Calculated properties

amorphous indium gallium zinc oxide with an atomic ratio of In:Ga:Zn = 3:1:2, O atom (bonded to 2 In, 1 Ga and 1 Zn; 2.68 Å from the defect) at interstitial H (charge +1; as a hydroxyl; nearest metals Zn at 2.5 Å, In at 2.7 Å, Ga at 2.8 Å, Ga at 3.0 Å and In at 3.1 Å) by HSE06 on r2SCAN geometries (remark: such values missed their lab check; a learned potential made the glass; the structure isn't a minimum in HSE06) -> ¹⁷O quadrupole coupling C_Q (eQV_zz/h) 3.29 MHz
initially clean GaN(10-10) with 9.1 adsorbed HCl molecules per nm², reaction HCl(g) → HCl(surface, split or whole), 0.99 nm² cell by r2SCAN+rVV10 (remark: not checked against measurements; a rebuilt layer, which a real surface needn't reach) -> average ΔE of reaction over the coverage range from zero to the present coverage -2.22 eV, mean ΔE_rxn from 6.1 nm⁻² up to this coverage -0.63 eV
Si40C44H60 model of a-SiC:H at 42 at% H, reaction Si-CH3 + NH3 → Si-NH2 + CH4 of one molecule with one Si-CH3 bond, at one 1.88 Å bond picked as typical, with the attacked Si bonded to 4 C, and the leaving C to 3 H and 1 Si at angles of 106°, 108° and 120° to the bond by r2SCAN on r2SCAN+rVV10 geometries (remark: the same calculation in r2SCAN+rVV10 missed its lab check on reaction energies; the glass is a bond-switching model) -> E_products − E_reactants (free molecule and empty glass as reactants, byproduct removed to the gas phase) -0.79 eV
HfO2/SiO2 on Si(001) (model 2), mean line of the regular O atoms inside the amorphous SiO2 on the channel's upper face in a stack by PBEsol ΔSCF on HSE06 geometries (remark: one small model of the interface) -> O 1s binding energy relative to the Si valence band maximum, calibrated to one experimental peak 532.67 eV
4H-SiC (space group P6_3mc), diffusion of interstitial Cu, path: the lowest for long-range travel, charge +1 by DFT (PBEsol) (remark: a rival form or path lies close; not checked against measurements) -> lowest principal value of the migration dipole tensor, P_saddle − ⟨P_ground⟩ with the ground state averaged over its orientations (positive when it dilates the lattice) -2.8 eV, intermediate principal component of the activation elastic dipole, saddle point minus orientation-averaged ground state (positive if it expands the crystal) 4.4 eV, largest principal value of the saddle-point elastic dipole tensor relative to the orientationally averaged ground-state dipole tensor (positive for lattice expansion) 5.7 eV
Si, C_i-Ga_Si, net spin 1 μB at charge 0 and 0 μB at charge -1, in a metastable form at charge -1 by r2SCAN meta-GGA (remark: such energies were too low in their lab check) -> vertical photoionization energy for electron emission from charge state -1 0.07 eV, vertical emission energy for radiative capture of a hole by the defect in charge state -1 0.71 eV
SiCl2CH3* → CH3* + SiCl2* on Mo(110) by r2SCAN+rVV10//rev-vdW-DF2 (remark: the same calculation in rev-vdW-DF2 missed its lab check; the barrier may be far too high, as the path may not begin at the reactant's lowest pose; further bonds break past the saddle) -> activation energy from the adsorbed reactant 2.77 eV
AlN, Ge_Al-C_N, in its lowest form at each charge by r2SCAN meta-GGA (remark: not checked against measurements) -> defect relaxation volume for q = 0 4.2 Å3, slope of the defect formation energy versus biaxial strain in the (001) plane (tensile positive) for charge state 0 -70 meV/%, strain sensitivity of the defect formation energy under [100] uniaxial tensile stress, signed minimum over orientations (q = 0) -26 meV/%, strain derivative of the defect formation energy for uniaxial stress along [100] (tensile strain positive), charge state 0, maximum over defect orientations -24 meV/%
bare tungsten(110), reaction C2H5O* + H2O → EtOH + OH* at a full inhibitor layer of ethanol (bound by EtOH → C2H5O* + ½ H2; 6.7 per nm²), 1.48 nm² cell, gas at 10 Pa by transition-state theory on optB88-vdW//r2SCAN+rVV10 (remark: r2SCAN+rVV10 missed its lab check on layers' densities and losses; includes a rearrangement of the surface; the loss may only thin the layer) -> log10 of the site-normalised net rate (s⁻¹) at 150 °C, parallel reactions not considered 4.4, log10 of the site-normalised net rate (s⁻¹) at 250 °C, parallel reactions not considered 3.7, log10 of the site-normalised net rate (s⁻¹) at 350 °C, parallel reactions not considered 3.2, log10 of the site-normalised net rate (s⁻¹) at 450 °C, parallel reactions not considered 2.8
Al(CH3)2Br adsorbate on Al3Ta(110), Al-terminated by rev-vdW-DF2 (remark: this method missed its lab check) -> chemisorption or physisorption energy (negative if bound) -1.56 eV, formation energy taking Al(s), HBr(g), CH4(g) and H2(g) as the reference states -1.40 eV
interstitial F at the Σ7 (321)[-111] symmetric tilt grain boundary in CsCl-type RuAl, 3.0 solute atoms per nm² by LAK + Landauer transport (remark: the same calculation in r2SCAN missed its lab check on pure metals' clean boundaries; may not be converged) -> impurity-induced excess boundary resistance (resistance × area) 0.16 fΩ m², areal resistance 1.33 fΩ m², mean reflection coefficient for electrons 64.5 %, Landauer conductance per unit area 0.4835 ×10¹⁵ S/m²
OSiO* → SiO* + O* on Ir(211) by rev-vdW-DF2 (remark: this method missed its lab check) -> activation energy from the adsorbed reactant 1.33 eV